Simulation summary

Q: What does r²SCAN+rVV10 give for a neutral selenium antisite on the sulfur site (Se_S) (site 2 of 3) in monoclinic Sn2PtS3Se3 (Cm, monoclinic) (36-atom supercell, referenced to the pure elements)?
A: The formation energy is 0.23 eV.

Task: estimate the DFT-PBEsol result for the trigonal ordered Ga0.5Al0.5Bi (11-20) surface (P3m1, trigonal) (d_slab = 6.7 Å) (remark: doubtful: the gap is so narrow that the bands may be crossed or inverted).
Answer: calculated smallest direct gap 0.556 eV

Q: What does rSCAN give for the orthorhombic InAl2PAs2 (100) surface (Imm2, orthorhombic) (d_slab = 6.1 Å)?
A: The ionization energy is 5.59 eV.

Task: estimate the rSCAN result for trigonal ordered SbCl1.5I1.5 (P31m, trigonal) (remark: doubtful: it includes the strain energy of another functional's geometry).
Answer: formation energy -0.74 eV per atom

Task: estimate the DFT-PBE result for a (110) film of GaCo (about 12 Å thick).
Answer: density of states within about 0.2 eV of the Fermi level 0.595 states/eV per atom

Q: What does DFT-PBEsol give for the wolframite-type ZnWO4 (001) surface (d_slab = 7.4 Å)?
A: The calculated smallest direct gap is 2.051 eV.

Task: estimate the optB88-vdW result for Ge2BiSb3Se8 (Cm) (remark: doubtful: it includes the strain energy of another functional's geometry).
Answer: formation energy -0.19 eV per atom

Q: What does DFT-PBE give for a neutral vacancy on the indium sublattice (V_In) (next to 1 Au and 12 In) in tetragonal AuIn2 (P4/nmm, tetragonal) (24-atom supercell, In-rich conditions)?
A: The formation energy is 0.34 eV.

Q: What does DFT (LDA) give for a neutral vacancy on the oxygen sublattice (V_O) in tetragonal InLiO (P4/mmm, tetragonal) (periodic cell with 24 atoms)?
A: The density of states within about 0.4 eV of the Fermi level is 0.176 states/eV per atom.

Task: estimate the PBE+D3(BJ) result for a 2D slab of monoclinic Hf3S4Se2 (Cm, monoclinic) (1-layer slab).
Answer: cleavage energy 0.40 J/m²

Task: estimate the DFT (LDA) result for a neutral vacancy on the niobium sublattice (V_Nb) (site 1 of 2) in orthorhombic Nb2WMoSe8 (Pmm2, orthorhombic) (periodic cell with 24 atoms).
Answer: density of states within about 0.4 eV of the Fermi level 0.447 states/eV per atom

Task: estimate the HSE06@PBE result for the wurtzite ZnTe (10-10) surface (d_slab = 11.1 Å).
Answer: electron affinity 3.06 eV
In experiments on ZnTe (cubic, F-43m), the electron affinity is 3.53 eV (298 K).